DFT (r2SCAN) predicts that Si₃C [P4̄m2, no. 115] has an ε″ (interband, 3 eV) of 2.4 and an ε″ (interband, 5 eV) of 23.
DFT (r2SCAN) predicts that Y₈NSe₄S₃ [R3̄m, no. 166] has an ε″ (interband, 3 eV) of 2.8 and an ε″ (interband, 5 eV) of 6.1.
DFT (r2SCAN) predicts that CsPo₂O₆ [Fd3̄m, no. 227] has an ε″ (interband, 0.5 eV) of 16, an ε″ (interband, 0.75 eV) of 20, an ε″ (interband, 1 eV) of 8.7, an ε″ (interband, 1.25 eV) of 2.8, an ε″ (interband, 1.5 eV) of 1.3 and an ε″ (interband, 2 eV) of 0.76.
DFT (r2SCAN) predicts that Bi₄Ag₃O₁₂ [Im3̄, no. 204] has an ε″ (interband, 3 eV) of 3.4 and an ε″ (interband, 5 eV) of 5.9.
DFT (r2SCAN) predicts that Ag₄RuSc₅ [P4/mmm, no. 123] has an ε″ (interband, 3 eV) of 9.1 and an ε″ (interband, 5 eV) of 6.2.
DFT (r2SCAN) predicts that AgSmSi [P6̄2m, no. 189] has an ε″ (interband, 0.5 eV) of 21, an ε″ (interband, 0.75 eV) of 16, an ε″ (interband, 1 eV) of 20, an ε″ (interband, 1.25 eV) of 23, an ε″ (interband, 1.5 eV) of 21 and an ε″ (interband, 2 eV) of 18.
DFT (r2SCAN) gives In₂Ti₆CO [Fm3̄m, no. 225] an ε″ (interband, 3 eV) of 14 and an ε″ (interband, 5 eV) of 8.0.
DFT (r2SCAN) predicts that Zn₁₂CuHf₃ [P4/mmm, no. 123] has an ε″ (interband, 0.5 eV) of 69, an ε″ (interband, 0.75 eV) of 56, an ε″ (interband, 1 eV) of 39, an ε″ (interband, 1.25 eV) of 32, an ε″ (interband, 1.5 eV) of 28 and an ε″ (interband, 2 eV) of 19.
DFT (r2SCAN) gives CoCrV₄ [P4/mmm, no. 123] an ε″ (interband, 3 eV) of 26 and an ε″ (interband, 5 eV) of 9.7.
DFT (r2SCAN) gives Zr4PdZn [P4/mmm] an ε″ (interband, 3 eV) of 13 and an ε″ (interband, 5 eV) of 9.9.
DFT (r2SCAN) predicts that CuPd₃Ge₂ [Ibam, no. 72] has an ε″ (interband, 0.5 eV) of 49, an ε″ (interband, 0.75 eV) of 43, an ε″ (interband, 1 eV) of 29, an ε″ (interband, 1.25 eV) of 23, an ε″ (interband, 1.5 eV) of 22 and an ε″ (interband, 2 eV) of 16.
DFT (r2SCAN) gives NbHfBa₂N₄ [P4mm, no. 99] an ε″ (interband, 3 eV) of 1.6 and an ε″ (interband, 5 eV) of 5.6.
DFT (r2SCAN) predicts that AgGa2Al [P3m1] has an ε″ (interband, 3 eV) of 10 and an ε″ (interband, 5 eV) of 1.8.
DFT (r2SCAN) gives AuY₂As [Cmcm, no. 63] an ε″ (interband, 3 eV) of 9.4 and an ε″ (interband, 5 eV) of 7.7.
DFT (r2SCAN) gives Sc₆Si₂SeS₃ [C2/m, no. 12] an ε″ (interband, 3 eV) of 8.2 and an ε″ (interband, 5 eV) of 6.5.
r²SCAN+rVV10 predicts that BaPdBi2 [Cmcm] has an ε″ (interband, 0.5 eV) of 48, an ε″ (interband, 0.75 eV) of 36, an ε″ (interband, 1 eV) of 24, an ε″ (interband, 1.25 eV) of 17, an ε″ (interband, 1.5 eV) of 15 and an ε″ (interband, 2 eV) of 12.
DFT (r2SCAN) predicts that PdRhFe₂ [P4/mmm, no. 123] has an ε″ (interband, 0.5 eV) of 35, an ε″ (interband, 0.75 eV) of 27, an ε″ (interband, 1 eV) of 27, an ε″ (interband, 1.25 eV) of 30, an ε″ (interband, 1.5 eV) of 27 and an ε″ (interband, 2 eV) of 22.
DFT (r2SCAN) predicts that Zn₂Zr₃Mg [P4/mmm, no. 123] has an ε″ (interband, 3 eV) of 13 and an ε″ (interband, 5 eV) of 6.3.
DFT (r2SCAN) gives Ni₄Zr₃Si₂ [P6̄2m, no. 189] an ε″ (interband, 0.5 eV) of 34, an ε″ (interband, 0.75 eV) of 27, an ε″ (interband, 1 eV) of 26, an ε″ (interband, 1.25 eV) of 25, an ε″ (interband, 1.5 eV) of 28 and an ε″ (interband, 2 eV) of 31.
DFT (r2SCAN) predicts that Ir₅Sc₂P₂ [P4/mmm, no. 123] has an ε″ (interband, 3 eV) of 21 and an ε″ (interband, 5 eV) of 10.
DFT (r2SCAN) predicts that Ag4TeS [Imma] has an ε″ (interband, 3 eV) of 5.5 and an ε″ (interband, 5 eV) of 8.4.
DFT (r2SCAN) gives Zn₂CaSr [Fm3̄m, no. 225] an ε″ (interband, 0.5 eV) of 80, an ε″ (interband, 0.75 eV) of 26, an ε″ (interband, 1 eV) of 12, an ε″ (interband, 1.25 eV) of 7.5, an ε″ (interband, 1.5 eV) of 6.4 and an ε″ (interband, 2 eV) of 12.
DFT (r2SCAN) gives GaPt₂Sc₂Ge₃ [Cm, no. 8] an ε″ (interband, 0.5 eV) of 38, an ε″ (interband, 0.75 eV) of 34, an ε″ (interband, 1 eV) of 38, an ε″ (interband, 1.25 eV) of 25, an ε″ (interband, 1.5 eV) of 23 and an ε″ (interband, 2 eV) of 22.
r²SCAN+rVV10 predicts that Bi₃YLa₂ [I4/mmm, no. 139] has an ε″ (interband, 0.5 eV) of 2.3, an ε″ (interband, 0.75 eV) of 8.4, an ε″ (interband, 1 eV) of 12, an ε″ (interband, 1.25 eV) of 14, an ε″ (interband, 1.5 eV) of 12 and an ε″ (interband, 2 eV) of 11.
DFT (r2SCAN) gives GaRuSc₂ [P4/mmm, no. 123] an ε″ (interband, 3 eV) of 15 and an ε″ (interband, 5 eV) of 11.
DFT (r2SCAN) predicts that Pd₅Ca₂Ge₂ [P4/mmm, no. 123] has an ε″ (interband, 0.5 eV) of 61, an ε″ (interband, 0.75 eV) of 44, an ε″ (interband, 1 eV) of 30, an ε″ (interband, 1.25 eV) of 33, an ε″ (interband, 1.5 eV) of 21 and an ε″ (interband, 2 eV) of 17.
DFT (r2SCAN) gives AuPt₄Mg₅ [P4/mmm, no. 123] an ε″ (interband, 0.5 eV) of 66, an ε″ (interband, 0.75 eV) of 49, an ε″ (interband, 1 eV) of 27, an ε″ (interband, 1.25 eV) of 22, an ε″ (interband, 1.5 eV) of 17 and an ε″ (interband, 2 eV) of 16.
DFT (r2SCAN) gives Rh₃Y₂Ge [P6₃/mmc, no. 194] an ε″ (interband, 3 eV) of 15 and an ε″ (interband, 5 eV) of 8.0.
DFT (r2SCAN) predicts that AlRh₅Zr₂B₂ [P4/mbm, no. 127] has an ε″ (interband, 0.5 eV) of 26, an ε″ (interband, 0.75 eV) of 28, an ε″ (interband, 1 eV) of 22, an ε″ (interband, 1.25 eV) of 22, an ε″ (interband, 1.5 eV) of 26 and an ε″ (interband, 2 eV) of 21.
DFT (r2SCAN) predicts that AlIn₃Sr₂ [P3m1, no. 156] has an ε″ (interband, 0.5 eV) of 6.6, an ε″ (interband, 0.75 eV) of 3.3, an ε″ (interband, 1 eV) of 12, an ε″ (interband, 1.25 eV) of 21, an ε″ (interband, 1.5 eV) of 32 and an ε″ (interband, 2 eV) of 39.
DFT (r2SCAN) gives La4Ni2Au5 [P2/m] an ε″ (interband, 3 eV) of 9.8 and an ε″ (interband, 5 eV) of 6.6.
DFT (r2SCAN) gives ScIrCuAl [F-43m] an ε″ (interband, 0.5 eV) of 60, an ε″ (interband, 0.75 eV) of 37, an ε″ (interband, 1 eV) of 22, an ε″ (interband, 1.25 eV) of 15, an ε″ (interband, 1.5 eV) of 7.0 and an ε″ (interband, 2 eV) of 8.7.